DFT results

Crystal  Theory  Result
zinc-doped GaAs with a dopant concentration of 10^19 cm⁻³, annealed at 450 °C after growth at 600 °C, an anion share of 0.5 and a hydrogen partial pressure of 10^−1 bar  Ours   (r²SCAN)  decimal logarithm of the hole number density per cubic centimetre 19.00; solute supersaturation Δμ -0.533 eV
Be-doped (10^18.7 cm⁻³) GaP alloyed with 10% GaAs and grown at 1000 °C with an anion share of 0.6  HSE (33% exact exchange) defect energies in mass action  decimal logarithm of the hole number density per cubic centimetre 18.70; solute supersaturation Δμ -0.293 eV
B-doped Si with a doping level of 10^20.4 cm⁻³ and a growth temperature of 1200 °C  VASP (PBEsol with hybrid band edges)  decimal logarithm of the hole number density per cubic centimetre 20.40; log10 of the solid solubility limit in atoms/cm³ 19.95; solute supersaturation Δμ 0.274 eV
10^19.3 cm⁻³ Tl-doped SnSe from growth at 490 °C and anion share 1  VASP (PBEsol)  decimal logarithm of the hole number density per cubic centimetre 20.10; acceptor level EA 0.00121 eV; log₁₀ of the charge carried by compensating defects in e per cm³ 13.38; solute supersaturation Δμ -0.524 eV
GaSb, doped with 10^20.6 cm⁻³ Mg, grown at 700 °C with anion share 0.75 and 10^−1 bar of hydrogen, annealed at 400 °C  VASP (PBEsol)  decimal logarithm of the hole number density per cubic centimetre 20.48; log₁₀ of the charge carried by compensating defects in e per cm³ 19.51; solute supersaturation Δμ 0.259 eV
Be-doped (10^19.25 cm⁻³) BAs alloyed with 15% BP and grown at 900 °C with an anion share of 0.15  HSE06 (33% exact exchange in cubic BN) defect energies in mass action  decimal logarithm of the hole number density per cubic centimetre 19.25; log10 of the solid solubility limit in atoms/cm³ 18.98; solute supersaturation Δμ 0.130 eV
Si:Ga,P grown at 900 °C with [Ga] = 10^20 cm⁻³ and [P] = 10^18.8 cm⁻³  VASP (PBEsol with hybrid band edges)  decimal logarithm of the hole number density per cubic centimetre 19.97; log10 of the solid solubility limit in atoms/cm³ 19.54; solute supersaturation Δμ 0.240 eV
10^20.6 cm⁻³ Nb-doped WS2 from growth at 1100 °C and anion share 0.8  Ours   (r²SCAN)  decimal logarithm of the hole number density per cubic centimetre 20.60; solute supersaturation Δμ -0.207 eV
B-doped Si with a doping level of 10^20 cm⁻³ and a growth temperature of 800 °C  VASP (PBEsol with hybrid band edges)  decimal logarithm of the hole number density per cubic centimetre 20.00; log₁₀ of the charge carried by compensating defects in e per cm³ 12.6; solute supersaturation Δμ 0.399 eV
Zn-doped (10^19.8 cm⁻³) GaSb alloyed with 12% AlSb and grown at 550 °C with an anion share of 1  VASP (PBEsol)  decimal logarithm of the hole number density per cubic centimetre 19.80; acceptor level EA 0.0129 eV; log₁₀ of the charge carried by compensating defects in e per cm³ 14.65; log10 of the solid solubility limit in atoms/cm³ 20.71; solute supersaturation Δμ -0.532 eV
Si, doped with 10^19.82 cm⁻³ Ga, grown at 1200 °C  VASP (PBEsol with hybrid band edges)  decimal logarithm of the hole number density per cubic centimetre 19.82; log10 of the solid solubility limit in atoms/cm³ 20.04; solute supersaturation Δμ -0.127 eV
magnesium-doped GaAs with a dopant concentration of 10^16.4 cm⁻³, annealed at 400 °C after growth at 500 °C, an anion share of 0.5 and a hydrogen partial pressure of 10^−1 bar  Ours   (r²SCAN)  decimal logarithm of the hole number density per cubic centimetre 16.39; solute supersaturation Δμ -0.541 eV